With r2SCAN+U+rVV10, we obtain for CoVO4 (P2/c) a volume of 8.9 Å³/atom.

With r2SCAN meta-GGA, we obtain for La2Ni9Sb (Cmmm) a formation energy of -0.30 eV/atom.

With r2SCAN with spin-orbit coupling in second variation, we obtain for MnSc2O2I4 (P-4m2) an orbital moment of the most magnetic atom in r2SCAN of 0.031 μB.

Calculations on Bi2AcO4Br (P4/mmm) with r2SCAN+rVV10 yield a formation energy of -2.14 eV/atom.

With HSE06 hybrid DFT, we obtain for KAg4VO4 (F-43m) a calculated band gap of 3.37 eV.

With r2SCAN meta-GGA, we obtain for CoRh (Pm-3m) a density of 10.38 g/cm³, a cohesive energy of 5.09 eV/atom and a states at Fermi level of 0.62 per eV per atom.

With HSE06 hybrid DFT, we obtain for Na2ZnSiO4 (Pc) a calculated least direct gap of 5.23 eV, a density of 3.35 g/cm³ and an energy above competing phases of -25 meV/atom. Measurements on it find a density of 3.4 g/cm³ (single crystal).

Calculations on wurtzite HgTe (P63mc) with r2SCAN+rVV10 yield a density of 7.84 g/cm³, an energy above competing phases of 8 meV/atom, a cohesive energy of 1.78 eV/atom and a states at Fermi level of 0.00 per eV per atom. Experiment gives HgTe (F-43m) a cohesive energy of 71.7 kcal/mol. Experiment gives HgTe (sphalerite, F-43m) a density of 8.0855 g/cm³ (298 K, X-ray density).

Calculations on Rb3(OH)3·2H2O (Imm2) with r2SCAN+rVV10 yield a density of 2.81 g/cm³, an energy above competing phases of 48 meV/atom and a cohesive energy of 3.51 eV/atom.

Calculations on V2O5 (Fdd2) with r2SCAN meta-GGA yield a density of 2.25 g/cm³, an energy above competing phases of 50 meV/atom and a cohesive energy of 5.79 eV/atom. As measured, V2O5 (Pmmn) has a cohesive energy of 5.68 eV per atom (atomization enthalpy at 298 K, from measured heats, thermochemical cycle). As measured, V2O5 (rhombic, Pmmn) has a density of 3.357 g/cm³ (291 K).

Calculations on Co2Ga2S5 (C2) (element: Co) with r2SCAN+U+V (U and V by linear response) yield a largest moment of an atom by r2SCAN+U+V of 2.57 μB.

Calculations on Na2NbSbO6 (Imma) with r2SCAN meta-GGA yield a density of 4.27 g/cm³, an energy above competing phases of 78 meV/atom and a cohesive energy of 5.00 eV/atom.